Computed values

With r2SCAN, we obtain for ordered Mg<sub>0.9375</sub>Zn<sub>0.0625</sub> (space group P-6m2, hexagonal) (remark: metallic, and in good metals electrons carry most of the heat) a bulk-to-shear modulus ratio of 1.72, a longitudinal acoustic velocity of 5.96 km/s, a transverse sound velocity of 3.41 km/s, a mean sound speed of 3.79 km/s, a Debye temperature T<sub>D</sub> of 403 K and a minimum lattice contribution to the thermal conductivity of 0.91 W m⁻¹ K⁻¹. Calculations on Cu2AlF6 (space group Pnnm) with r2SCAN yield a bulk-to-shear modulus ratio of 2.69, a longitudinal acoustic velocity of 4.36 km/s, a transverse sound velocity of 2.17 km/s, a mean sound speed of 2.44 km/s, a Debye temperature T<sub>D</sub> of 315 K and a minimum lattice contribution to the thermal conductivity of 0.91 W m⁻¹ K⁻¹. With r2SCAN, we obtain for Pd5Pt4Zn4 (space group I4/m) (remark: metallic, and in good metals electrons carry most of the heat) a bulk-to-shear modulus ratio of 3.89, a longitudinal acoustic velocity of 4.28 km/s, a transverse sound velocity of 1.87 km/s, a mean sound speed of 2.11 km/s, a Debye temperature T<sub>D</sub> of 258 K and a minimum lattice contribution to the thermal conductivity of 0.75 W m⁻¹ K⁻¹. Calculations on rubidium selenide (Rb<sub>2</sub>Se<sub>2</sub>) (space group P-62m, hexagonal) with r2SCAN+rVV10 yield a bulk-to-shear modulus ratio of 2.20, a longitudinal acoustic velocity of 2.75 km/s, a transverse sound velocity of 1.46 km/s, a mean sound speed of 1.64 km/s, a Debye temperature T<sub>D</sub> of 145 K and a minimum lattice contribution to the thermal conductivity of 0.28 W m⁻¹ K⁻¹. Calculations on CuAuAl2Se4 (space group I-42m) with r2SCAN yield a bulk-to-shear modulus ratio of 3.88, a longitudinal acoustic velocity of 4.06 km/s, a transverse sound velocity of 1.78 km/s, a mean sound speed of 2.01 km/s, a Debye temperature T<sub>D</sub> of 211 K and a minimum lattice contribution to the thermal conductivity of 0.53 W m⁻¹ K⁻¹. Calculations on CaFeMn<sub>2</sub>O<sub>10</sub>Sr<sub>3</sub> (space group I4mm, tetragonal) with r2SCAN+U (remark: metallic, and in good metals electrons carry most of the heat) yield a bulk-to-shear modulus ratio of 1.64, a longitudinal acoustic velocity of 7.29 km/s, a transverse sound velocity of 4.23 km/s, a mean sound speed of 4.69 km/s, a Debye temperature T<sub>D</sub> of 615 K and a minimum lattice contribution to the thermal conductivity of 1.7 W m⁻¹ K⁻¹. Calculations on CdCu<sub>2</sub>S<sub>4</sub>Si (space group Pmn2<sub>1</sub>, orthorhombic) with r2SCAN yield a bulk-to-shear modulus ratio of 2.62, a longitudinal acoustic velocity of 5.31 km/s, a transverse sound velocity of 2.67 km/s, a mean sound speed of 3.00 km/s, a Debye temperature T<sub>D</sub> of 334 K and a minimum lattice contribution to the thermal conductivity of 0.83 W m⁻¹ K⁻¹. Calculations on As<sub>2</sub>BaCuO<sub>7</sub> (space group P2<sub>1</sub>/c, monoclinic) with r2SCAN yield a bulk-to-shear modulus ratio of 1.91, a longitudinal acoustic velocity of 4.44 km/s, a transverse sound velocity of 2.47 km/s, a mean sound speed of 2.75 km/s, a Debye temperature T<sub>D</sub> of 335 K and a minimum lattice contribution to the thermal conductivity of 0.87 W m⁻¹ K⁻¹. Calculations on Y<sub>6</sub>Ag<sub>5</sub>Sn intermetallic (space group Immm, orthorhombic) with r2SCAN (remark: metallic, and in good metals electrons carry most of the heat) yield a bulk-to-shear modulus ratio of 2.51, a longitudinal acoustic velocity of 4.00 km/s, a transverse sound velocity of 2.04 km/s, a mean sound speed of 2.29 km/s, a Debye temperature T<sub>D</sub> of 235 K and a minimum lattice contribution to the thermal conductivity of 0.54 W m⁻¹ K⁻¹. Calculations on InF2 (space group C2/m) with r2SCAN yield a bulk-to-shear modulus ratio of 2.73, a longitudinal acoustic velocity of 3.53 km/s, a transverse sound velocity of 1.75 km/s, a mean sound speed of 1.96 km/s, a Debye temperature T<sub>D</sub> of 238 K and a minimum lattice contribution to the thermal conductivity of 0.65 W m⁻¹ K⁻¹. With r2SCAN+rVV10, we obtain for Ba3Bi4O (space group P21/c) a bulk-to-shear modulus ratio of 2.58, a longitudinal acoustic velocity of 2.46 km/s, a transverse sound velocity of 1.24 km/s, a mean sound speed of 1.39 km/s, a Debye temperature T<sub>D</sub> of 126 K and a minimum lattice contribution to the thermal conductivity of 0.25 W m⁻¹ K⁻¹. Calculations on HgBeS2 (space group P-4m2) with r2SCAN yield a bulk-to-shear modulus ratio of 2.44, a longitudinal acoustic velocity of 4.47 km/s, a transverse sound velocity of 2.30 km/s, a mean sound speed of 2.58 km/s, a Debye temperature T<sub>D</sub> of 285 K and a minimum lattice contribution to the thermal conductivity of 0.70 W m⁻¹ K⁻¹. With r2SCAN, we obtain for yttrium iridium gallium boride (Y<sub>2</sub>Ir<sub>5</sub>GaB<sub>2</sub>) (space group P4/mbm, tetragonal) (remark: metallic, and in good metals electrons carry most of the heat) a bulk-to-shear modulus ratio of 2.18, a longitudinal acoustic velocity of 4.97 km/s, a transverse sound velocity of 2.65 km/s, a mean sound speed of 2.96 km/s, a Debye temperature T<sub>D</sub> of 363 K and a minimum lattice contribution to the thermal conductivity of 0.97 W m⁻¹ K⁻¹. With r2SCAN, we obtain for Zr2Cu2Au (space group P4/mbm) (remark: metallic, and in good metals electrons carry most of the heat) a bulk-to-shear modulus ratio of 2.40, a longitudinal acoustic velocity of 4.79 km/s, a transverse sound velocity of 2.48 km/s, a mean sound speed of 2.78 km/s, a Debye temperature T<sub>D</sub> of 321 K and a minimum lattice contribution to the thermal conductivity of 0.82 W m⁻¹ K⁻¹. Calculations on BaIrGa<sub>2</sub> intermetallic (space group P6<sub>3</sub>/mmc, hexagonal) with r2SCAN (remark: metallic, and in good metals electrons carry most of the heat) yield a bulk-to-shear modulus ratio of 2.42, a longitudinal acoustic velocity of 3.75 km/s, a transverse sound velocity of 1.94 km/s, a mean sound speed of 2.17 km/s, a Debye temperature T<sub>D</sub> of 225 K and a minimum lattice contribution to the thermal conductivity of 0.52 W m⁻¹ K⁻¹. Calculations on strontium nickel zinc phosphide (Sr<sub>2</sub>NiZn<sub>2</sub>P<sub>3</sub>) (space group P6<sub>3</sub>/mmc, hexagonal) with r2SCAN (remark: metallic, and in good metals electrons carry most of the heat) yield a bulk-to-shear modulus ratio of 1.61, a longitudinal acoustic velocity of 5.41 km/s, a transverse sound velocity of 3.15 km/s, a mean sound speed of 3.50 km/s, a Debye temperature T<sub>D</sub> of 382 K and a minimum lattice contribution to the thermal conductivity of 0.88 W m⁻¹ K⁻¹.